{"formula": "La6Ir3O", "sg": "Cmc21", "xc": "DFT-r2SCAN", "principal EFG component Vzz at the O site [×10²¹ V/m²]": -0.35, "EFG asymmetry parameter η at the O site": 0.31, "absolute value of the nuclear quadrupole coupling constant of oxygen [MHz]": 0.219, "max. NQR freq. (O) [MHz]": 0.064}
{"formula": "Mn₅Si", "sg": "#65", "xc": "DFT-r2SCAN", "principal EFG component Vzz at the Si site [×10²¹ V/m²]": 0.57, "EFG asymmetry parameter η at the Si site": 0.50}
{"formula": "Ga₃Cu₄RhLa₂", "sg": "#115", "xc": "DFT-r2SCAN", "principal EFG component Vzz at the La site [×10²¹ V/m²]": -2.21, "EFG asymmetry parameter η at the La site": 0.28, "absolute value of the nuclear quadrupole coupling constant of lanthanum [MHz]": 11.0, "max. NQR freq. (La) [MHz]": 2.34, "principal EFG component Vzz at the Rh site [×10²¹ V/m²]": 1.46, "EFG asymmetry parameter η at the Rh site": 0.00}
{"formula": "Pd₂Mg", "sg": "#62", "xc": "DFT-r2SCAN", "principal EFG component Vzz at the Mg site [×10²¹ V/m²]": 0.38, "EFG asymmetry parameter η at the Mg site": 0.55, "absolute value of the nuclear quadrupole coupling constant of magnesium [MHz]": 1.81, "max. NQR freq. (Mg) [MHz]": 0.516}
{"formula": "TiNi15Sn4", "sg": "P4/mmm", "xc": "DFT-r2SCAN", "principal EFG component Vzz at the Ti site [×10²¹ V/m²]": 1.05, "EFG asymmetry parameter η at the Ti site": 0.00, "absolute value of the nuclear quadrupole coupling constant of titanium [MHz]": 6.28, "max. NQR freq. (Ti) [MHz]": 1.35}
{"formula": "RuZr₆Ge₂", "sg": "#189", "xc": "DFT-r2SCAN", "principal EFG component Vzz at the Ru site [×10²¹ V/m²]": 12.5, "EFG asymmetry parameter η at the Ru site": 0.00, "absolute value of the nuclear quadrupole coupling constant of ruthenium [MHz]": 139, "max. NQR freq. (Ru) [MHz]": 41.8, "principal EFG component Vzz at the Ge site [×10²¹ V/m²]": 5.22, "EFG asymmetry parameter η at the Ge site": 0.00}
{"formula": "RuCo₆Cr₅", "sg": "#65", "xc": "DFT-r2SCAN", "principal EFG component Vzz at the Ru site [×10²¹ V/m²]": 0.52, "EFG asymmetry parameter η at the Ru site": 0.55, "absolute value of the nuclear quadrupole coupling constant of ruthenium [MHz]": 5.75, "max. NQR freq. (Ru) [MHz]": 1.64}
{"formula": "LiRhI4", "sg": "C2/m", "xc": "r2SCAN+rVV10", "principal EFG component Vzz at the Li site [×10²¹ V/m²]": 0.057, "EFG asymmetry parameter η at the Li site": 0.41, "absolute value of the nuclear quadrupole coupling constant of lithium [MHz]": 0.055, "max. NQR freq. (Li) [MHz]": 0.028, "principal EFG component Vzz at the Rh site [×10²¹ V/m²]": -5.83, "EFG asymmetry parameter η at the Rh site": 0.12}
{"formula": "LiMg3(PO4)(P2O7)", "sg": "Pnma", "xc": "DFT-r2SCAN", "principal EFG component Vzz at the Li site [×10²¹ V/m²]": 0.161, "EFG asymmetry parameter η at the Li site": 0.31, "absolute value of the nuclear quadrupole coupling constant of lithium [MHz]": 0.156, "max. NQR freq. (Li) [MHz]": 0.079}
{"formula": "AlZn₃Hf₂", "sg": "#25", "xc": "DFT-r2SCAN", "principal EFG component Vzz at the Al site [×10²¹ V/m²]": 1.97, "EFG asymmetry parameter η at the Al site": 0.13, "absolute value of the nuclear quadrupole coupling constant of aluminum [MHz]": 6.97, "max. NQR freq. (Al) [MHz]": 2.08}
{"formula": "Dy₃S₂Cl₅", "sg": "#62", "xc": "DFT-r2SCAN", "principal EFG component Vzz at the S site [×10²¹ V/m²]": 1.51, "EFG asymmetry parameter η at the S site": 0.35, "absolute value of the nuclear quadrupole coupling constant of sulfur [MHz]": 2.53, "max. NQR freq. (S) [MHz]": 1.29}
{"formula": "Pu₂ScBa₃O₉", "sg": "#156", "xc": "r2SCAN+U", "principal EFG component Vzz at the Sc site [×10²¹ V/m²]": 0.36, "EFG asymmetry parameter η at the Sc site": 0.00, "absolute value of the nuclear quadrupole coupling constant of scandium [MHz]": 1.93, "max. NQR freq. (Sc) [MHz]": 0.414}
{"formula": "Ta₄SiSe₈", "sg": "#216", "xc": "DFT-r2SCAN", "principal EFG component Vzz at the Ta site [×10²¹ V/m²]": 2.58, "EFG asymmetry parameter η at the Ta site": 0.00, "absolute value of the nuclear quadrupole coupling constant of tantalum [MHz]": 197, "max. NQR freq. (Ta) [MHz]": 42.3, "principal EFG component Vzz at the Si site [×10²¹ V/m²]": 0.00}
{"formula": "Ru₂TaSc", "sg": "#123", "xc": "DFT-r2SCAN", "principal EFG component Vzz at the Sc site [×10²¹ V/m²]": 0.83, "EFG asymmetry parameter η at the Sc site": 0.00, "absolute value of the nuclear quadrupole coupling constant of scandium [MHz]": 4.39, "max. NQR freq. (Sc) [MHz]": 0.940, "principal EFG component Vzz at the Ta site [×10²¹ V/m²]": -4.36, "EFG asymmetry parameter η at the Ta site": 0.00}
{"formula": "MgAcCsTe₃", "sg": "#11", "xc": "r2SCAN+rVV10", "principal EFG component Vzz at the Cs site [×10²¹ V/m²]": -2.48, "EFG asymmetry parameter η at the Cs site": 0.47, "absolute value of the nuclear quadrupole coupling constant of cesium [MHz]": 0.206, "max. NQR freq. (Cs) [MHz]": 0.043, "principal EFG component Vzz at the Mg site [×10²¹ V/m²]": -0.74, "EFG asymmetry parameter η at the Mg site": 0.63}
{"formula": "InTi₄C₂Te", "sg": "#187", "xc": "DFT-r2SCAN", "principal EFG component Vzz at the In site [×10²¹ V/m²]": -25.3, "EFG asymmetry parameter η at the In site": 0.00, "absolute value of the nuclear quadrupole coupling constant of indium [MHz]": 473, "max. NQR freq. (In) [MHz]": 78.9, "principal EFG component Vzz at the C site [×10²¹ V/m²]": 0.20, "EFG asymmetry parameter η at the C site": 0.00}
{"formula": "La6Sb3Te2Se", "sg": "C2/m", "xc": "r2SCAN+rVV10", "principal EFG component Vzz at the Te site [×10²¹ V/m²]": -2.49, "EFG asymmetry parameter η at the Te site": 0.37, "principal EFG component Vzz at the Se site [×10²¹ V/m²]": 1.54, "EFG asymmetry parameter η at the Se site": 0.85}
{"formula": "C₁₁H₁₁Fe₂NO₇S₂", "sg": "#2", "xc": "r2SCAN+rVV10", "principal EFG component Vzz at the N site [×10²¹ V/m²]": -11.9, "EFG asymmetry parameter η at the N site": 0.02, "absolute value of the nuclear quadrupole coupling constant of nitrogen [MHz]": 5.87, "max. NQR freq. (N) [MHz]": 4.43}
{"formula": "ScLa₂BaO₅", "sg": "#71", "xc": "DFT-r2SCAN", "principal EFG component Vzz at the Ba site [×10²¹ V/m²]": 10.2, "EFG asymmetry parameter η at the Ba site": 0.27, "absolute value of the nuclear quadrupole coupling constant of barium [MHz]": 58.2, "max. NQR freq. (Ba) [MHz]": 29.5, "principal EFG component Vzz at the La site [×10²¹ V/m²]": -12.6, "EFG asymmetry parameter η at the La site": 0.62}
{"formula": "black P", "xc": "r2SCAN+rVV10", "principal EFG component Vzz at the P site [×10²¹ V/m²]": -8.13, "EFG asymmetry parameter η at the P site": 0.07}
{"formula": "HgCaRb₂Br₆", "sg": "#14", "xc": "r2SCAN+rVV10", "principal EFG component Vzz at the Rb site [×10²¹ V/m²]": -1.15, "EFG asymmetry parameter η at the Rb site": 0.97, "absolute value of the nuclear quadrupole coupling constant of rubidium [MHz]": 3.72, "max. NQR freq. (Rb) [MHz]": 2.13, "principal EFG component Vzz at the Ca site [×10²¹ V/m²]": 0.40, "EFG asymmetry parameter η at the Ca site": 0.76}
{"formula": "FeOTe", "sg": "#51", "xc": "r2SCAN+rVV10", "principal EFG component Vzz at the Te site [×10²¹ V/m²]": -48.8, "EFG asymmetry parameter η at the Te site": 0.38}
{"formula": "Cu₂NdGe₂", "sg": "#139", "xc": "DFT-r2SCAN", "principal EFG component Vzz at the Cu site [×10²¹ V/m²]": -1.05, "EFG asymmetry parameter η at the Cu site": 0.00, "absolute value of the nuclear quadrupole coupling constant of copper [MHz]": 5.59, "max. NQR freq. (Cu) [MHz]": 2.80, "principal EFG component Vzz at the Ge site [×10²¹ V/m²]": 6.72, "EFG asymmetry parameter η at the Ge site": 0.00}
{"formula": "Rh₂CoYB", "sg": "#123", "xc": "DFT-r2SCAN", "principal EFG component Vzz at the Y site [×10²¹ V/m²]": -1.34, "EFG asymmetry parameter η at the Y site": 0.00, "principal EFG component Vzz at the Co site [×10²¹ V/m²]": -7.41, "EFG asymmetry parameter η at the Co site": 0.00, "absolute value of the nuclear quadrupole coupling constant of cobalt [MHz]": 75.3, "max. NQR freq. (Co) [MHz]": 16.1}
{"formula": "Y₄C₂BiS", "sg": "#187", "xc": "DFT-r2SCAN", "principal EFG component Vzz at the C site [×10²¹ V/m²]": 0.42, "EFG asymmetry parameter η at the C site": 0.00, "principal EFG component Vzz at the Bi site [×10²¹ V/m²]": -82.0, "EFG asymmetry parameter η at the Bi site": 0.00, "absolute value of the nuclear quadrupole coupling constant of bismuth [MHz]": 837, "max. NQR freq. (Bi) [MHz]": 140}
{"formula": "Pb2TmSbO6", "sg": "C2/c", "xc": "DFT-r2SCAN", "principal EFG component Vzz at the Pb site [×10²¹ V/m²]": -13.8, "EFG asymmetry parameter η at the Pb site": 0.13, "principal EFG component Vzz at the Sb site [×10²¹ V/m²]": 3.17, "EFG asymmetry parameter η at the Sb site": 0.31, "absolute value of the nuclear quadrupole coupling constant of antimony [MHz]": 41.6, "max. NQR freq. (Sb) [MHz]": 12.3}
{"formula": "C24H20BRb", "sg": "I-42m", "xc": "r2SCAN+rVV10", "principal EFG component Vzz at the Rb site [×10²¹ V/m²]": -2.35, "EFG asymmetry parameter η at the Rb site": 0.00, "absolute value of the nuclear quadrupole coupling constant of rubidium [MHz]": 7.58, "max. NQR freq. (Rb) [MHz]": 3.79, "principal EFG component Vzz at the B site [×10²¹ V/m²]": 0.041, "EFG asymmetry parameter η at the B site": 0.00}
{"formula": "Ba2RhAgIn6", "sg": "P-3m1", "xc": "DFT-r2SCAN", "principal EFG component Vzz at the Ag site [×10²¹ V/m²]": -5.04, "EFG asymmetry parameter η at the Ag site": 0.00, "principal EFG component Vzz at the In site [×10²¹ V/m²]": -12.1, "EFG asymmetry parameter η at the In site": 0.01, "absolute value of the nuclear quadrupole coupling constant of indium [MHz]": 226, "max. NQR freq. (In) [MHz]": 37.7}
{"formula": "Ca₄K₃F₁₂", "sg": "#204", "xc": "DFT-r2SCAN", "principal EFG component Vzz at the K site [×10²¹ V/m²]": -2.17, "EFG asymmetry parameter η at the K site": 0.85, "absolute value of the nuclear quadrupole coupling constant of potassium [MHz]": 3.17, "max. NQR freq. (K) [MHz]": 1.77, "principal EFG component Vzz at the Ca site [×10²¹ V/m²]": 2.12, "EFG asymmetry parameter η at the Ca site": 0.00}
{"formula": "RhRu₂NpB₂", "sg": "#65", "xc": "DFT-r2SCAN", "principal EFG component Vzz at the Ru site [×10²¹ V/m²]": 6.97, "EFG asymmetry parameter η at the Ru site": 0.32, "absolute value of the nuclear quadrupole coupling constant of ruthenium [MHz]": 77.6, "max. NQR freq. (Ru) [MHz]": 22.8, "principal EFG component Vzz at the Rh site [×10²¹ V/m²]": -5.90, "EFG asymmetry parameter η at the Rh site": 0.46}
{"formula": "Ga₂Ag₄Sr₃", "sg": "#12", "xc": "DFT-r2SCAN", "principal EFG component Vzz at the Ga site [×10²¹ V/m²]": 6.57, "EFG asymmetry parameter η at the Ga site": 0.36, "absolute value of the nuclear quadrupole coupling constant of gallium [MHz]": 27.2, "max. NQR freq. (Ga) [MHz]": 13.9}
{"formula": "La6SiAs2Se3", "sg": "C2/m", "xc": "r2SCAN+rVV10", "principal EFG component Vzz at the Si site [×10²¹ V/m²]": 0.27, "EFG asymmetry parameter η at the Si site": 0.40, "principal EFG component Vzz at the As site [×10²¹ V/m²]": 1.32, "EFG asymmetry parameter η at the As site": 0.32, "absolute value of the nuclear quadrupole coupling constant of arsenic [MHz]": 9.91, "max. NQR freq. (As) [MHz]": 5.04}